First-principles data

[B2GP-PLYP-D3(BJ)//ωB97X-D3(BJ)] gaseous SnOBr, name: bromooxotin (remark: not checked against measurements): ionisation energy (vertical) = 10.01 eV, adiabatic ionization potential with rearrangement of the cation = 8.21 eV, electron affinity (vertical) = 3.07 eV, adiabatic electron affinity = 3.47 eV, vertical detachment energy of the anion = 3.86 eV
[PBE0-D3(BJ)//ωB97X-D3(BJ)] gaseous GeF4(py), name: tetrafluoro(pyridine)germanium (remark: not checked against measurements): ionisation energy (vertical) = 10.80 eV, adiabatic ionization energy (AIE) with the cation as a loose complex of fragments = 9.59 eV, electron affinity (vertical) = 0.66 eV, adiabatic electron affinity = 1.39 eV, vertical detachment energy of the anion = 1.96 eV
[CCSD(T)//ωB97X-D3(BJ)] gaseous Ga(OH)2, name: dihydroxogallium (remark: not checked against measurements): ionisation energy (vertical) = 8.72 eV, adiabatic ionization energy (AIE) = 7.77 eV, electron affinity (vertical) = 1.65 eV, adiabatic electron affinity = 2.10 eV, vertical detachment energy of the anion = 2.55 eV
[CCSD(T)//ωB97X-D3(BJ)] gaseous PN, name: phosphorus mononitride: ionisation energy (vertical) = 11.85 eV